Simulation summary

Task: estimate the optB88-vdW result for the neutral H interstitial (H_i) in Hf9In2Al [P4/mmm] (24 atoms/cell).
Answer: DOS within ~0.4 eV of E_F 0.794 states/eV per atom

Task: estimate the DFT-LDA result for Cl substituting for Te in NbMoSe2Te2 [P-6m2] (1 in 8) (remark: doubtful: the cells may differ in a second way, such as a distortion that only some of them made, so their differences needn't come from the stated change).
Answer: DOS within ~0.4 eV of E_F 0.414 states/eV per atom

Q: What does HSE06 hybrid DFT give for Sc4Sb3S [Cmmm]?
A: The DOS within ~0.4 eV of E_F is 0.271 states/eV per atom, the Voigt–Reuss–Hill shear modulus is 47.47 GPa, the Young's modulus E in the Hill approximation is 118.1 GPa, the ν (Hill average) is 0.244, the longitudinal acoustic velocity (polycrystalline average) is 5.221 km/s and the polycrystalline shear wave velocity is 3.039 km/s.

Q: What does mBEEF give for TaNbAl2F10 [C2/m] (remark: doubtful: the cells may differ in a second way, such as a distortion that only some of them made, so their differences needn't come from the stated change)?
A: The DOS within ~0.4 eV of E_F is 0.778 states/eV per atom.

Task: estimate the DFT (PBEsol) result for Ca2AgAl7 [P4mm].
Answer: DOS within ~0.4 eV of E_F 0.262 states/eV per atom

Task: estimate the HSE06 hybrid DFT result for the neutral Sb vacancy (V_Sb) (site 1 of 2) in a sheet of Sb3Se4 (28 atoms/cell).
Answer: DOS within ~0.4 eV of E_F 0.153 states/eV per atom

Q: What does DFT-LDA give for Ba2Mg4GaSn3 [P-4m2]?
A: The DOS within ~0.4 eV of E_F is 0.364 states/eV per atom.

Q: What does HSE06 hybrid DFT give for a Cd-on-Mg substitution (Cd_Mg) (13-fold site) in anticotunnite Mg2Si (1 out of 32)?
A: The DOS within ~0.4 eV of E_F is 0.151 states/eV per atom.

Task: estimate the r2SCAN meta-GGA result for a neutral Ga antisite on the Sc site (Ga_Sc) in Sc6Ga2O [Fm-3m] (36 atoms/cell).
Answer: DOS within ~0.4 eV of E_F 0.922 states/eV per atom

Task: estimate the DFT (PBEsol) result for Ca2IrPd3Ga4 [P-4m2].
Answer: DOS within ~0.4 eV of E_F 0.428 states/eV per atom

Q: What does r2SCAN meta-GGA give for a neutral Hf antisite on the Fe site (Hf_Fe) in Hf3Fe2In [P4/mmm] (24 atoms/cell)?
A: The DOS within ~0.4 eV of E_F is 0.645 states/eV per atom.

Task: estimate the r2SCAN meta-GGA result for Pt substituting for Ni in Ni2In3 [P-3m1] (1 in 12).
Answer: DOS within ~0.4 eV of E_F 0.325 states/eV per atom

Task: estimate the r2SCAN meta-GGA result for a Mn-on-Pd substitution (Mn_Pd) (4-fold site) in Pd6Ge2S [P-62m] (dopant: Mn, 8.33%).
Answer: DOS within ~0.4 eV of E_F 0.394 states/eV per atom, spin polarisation near the Fermi level -4.88 %, net spin magnetic moment per cell 2.257 Bohr magnetons and max. atomic spin moment m_s 3.039 Bohr magnetons

Q: What does DFT-LDA give for an As-on-Se substitution (As_Se) (site 1 of 3) in Ag3BiSe4 [Pmn21] (1 out of 16)?
A: The DOS within ~0.4 eV of E_F is 0.588 states/eV per atom.

Task: estimate the r2SCAN+D3(BJ)-ATM result for Bi substituting for As in La2Pt3As [Fmmm] (1 in 6).
Answer: DOS within ~0.4 eV of E_F 0.439 states/eV per atom

Q: What does r2SCAN meta-GGA give for HfTi7Ta4Fe4 [C2/m]?
A: The DOS within ~0.4 eV of E_F is 0.993 states/eV per atom, the spin polarisation near the Fermi level is -1.53 %, the max. atomic spin moment m_s is 1.459 Bohr magnetons and the excess enthalpy over a mechanical mixture of I4/mmm Ti2TaFe and I4/mmm Hf2TaFe is 8.422 meV per atom.

Q: What does rVV10 give for a Cl-on-Se substitution (Cl_Se) (site 2 of 3) in ZrPt2S3Se3 [P3m1] (1 out of 12)?
A: The DOS within ~0.4 eV of E_F is 0.263 states/eV per atom.

Task: estimate the r2SCAN meta-GGA result for a Pd-on-Al substitution (Pd_Al) (next to 8 Al and 4 Ti) in HfGa2-type TiAl2 (dopant: Pd, 6.25%).
Answer: DOS within ~0.4 eV of E_F 0.442 states/eV per atom

Task: estimate the r2SCAN meta-GGA result for Ta6WMo5 [C2/m].
Answer: DOS within ~0.4 eV of E_F 0.756 states/eV per atom

Q: What does HISS give for Sb substituting for S (next to 3 Nb) in a sheet of NiNb2S4Se2 (1 in 12)?
A: The DOS within ~0.4 eV of E_F is 0.139 states/eV per atom.

Task: estimate the HSE12s result for ZrSi2 [C2/c].
Answer: DOS within ~0.4 eV of E_F 0.218 states/eV per atom

Q: What does DFT (PBEsol) give for an In-on-Ag substitution (In_Ag) (site 1 of 4) in Ag4Cu3Al [R3m] (1 out of 16)?
A: The DOS within ~0.4 eV of E_F is 0.287 states/eV per atom.

Task: estimate the HSE06 hybrid DFT result for a Zn-on-Co substitution (Zn_Co) in Co2HfSi2 [I4/mmm] (1 out of 10).
Answer: DOS within ~0.4 eV of E_F 0.316 states/eV per atom

Task: estimate the HSE06 hybrid DFT result for the neutral N interstitial (N_i) in Sc4AuSeS2 [P2/m] (32 atoms/cell).
Answer: DOS within ~0.4 eV of E_F 0.408 states/eV per atom